DFT results

## phosphorus at the Σ5 [001](210) symmetrical tilt grain boundary in fcc iridium, substitutional at Ir site, 3.03 solute atoms/nm²
r²SCAN + Landauer transport results
remark: this method missed its lab check on pure metals' clean boundaries; may not be converged
specific resistance added to the clean boundary's: 0.257 fΩ m²
specific resistance: 0.713 fΩ m²
mean electron reflection probability: 59.3 %
Landauer conductance per area: 0.8324 ×10¹⁵ S/m²

## Ag at the Σ3 (112)[1-10] symmetric tilt grain boundary in fcc Cu, substituting for Cu, 1.6 solute atoms per nm²
r²SCAN + Landauer transport results
remark: this method missed its lab check on pure metals' clean boundaries; may not be converged
specific resistance added to the clean boundary's: 0.021 fΩ m²
specific resistance: 0.126 fΩ m²
mean electron reflection probability: 12.4 %
Landauer conductance per area: 0.9870 ×10¹⁵ S/m²

## Sn at the Σ3 (111)[1-10] symmetric tilt grain boundary in bcc Mo, substituting for Mo, 2.91 solute atoms per nm²
r²SCAN + Landauer transport results
remark: this method missed its lab check on pure metals' clean boundaries; may not be converged
specific resistance added to the clean boundary's: 0.186 fΩ m²
specific resistance: 0.972 fΩ m²
mean electron reflection probability: 54.0 %
Landauer conductance per area: 0.5558 ×10¹⁵ S/m²

## W substituting for Al at the Σ3 (112)[1$\bar{1}$0] symmetric tilt grain boundary in CsCl-type NiAl, solute coverage 2.49 atoms/nm²
LAK + Landauer transport results
remark: the same calculation in r2SCAN missed its lab check on pure metals' clean boundaries; may not be converged
specific resistance added to the clean boundary's: 0.506 fΩ m²
specific resistance: 0.812 fΩ m²
mean electron reflection probability: 45.9 %
Landauer conductance per area: 0.5654 ×10¹⁵ S/m²

## C at the asymmetric 52.2° grain boundary (3 -4 0)/(2 -11 10) (Σ75) in CsCl-type RuAl, lowest arrangement found, 3.0 solute atoms per nm²
r²SCAN + Landauer transport results
remark: this method missed its lab check on pure metals' clean boundaries; the solute changed the boundary's structure
specific resistance added to the clean boundary's: 0.59 fΩ m²
specific resistance: 1.93 fΩ m²
mean electron reflection probability (incident from the (3 -4 0) grain): 72.4 %
mean electron reflection probability (incident from the (2 -11 10) grain): 72.5 %
Landauer conductance per area: 0.3752 ×10¹⁵ S/m²

## B at the (11-23)[1-100] symmetric tilt grain boundary in hcp Ru, interstitial, 1.21 solute atoms per nm²
LAK + Landauer transport results
remark: the same calculation in r2SCAN missed its lab check on pure metals' clean boundaries; may not be converged
specific resistance added to the clean boundary's: 0.007 fΩ m²
specific resistance: 0.664 fΩ m²
mean electron reflection probability: 53.7 %
Landauer conductance per area: 0.8096 ×10¹⁵ S/m²

## Ru at the Σ5 (210)[001] symmetric tilt grain boundary in fcc Rh, substituting for Rh, 1.24 solute atoms per nm²
PBEsol + Landauer transport results
remark: the same calculation in r2SCAN missed its lab check on pure metals' clean boundaries; may not be converged
specific resistance added to the clean boundary's: 0.024 fΩ m²
specific resistance: 0.342 fΩ m²
mean electron reflection probability: 44.4 %
Landauer conductance per area: 1.301 ×10¹⁵ S/m²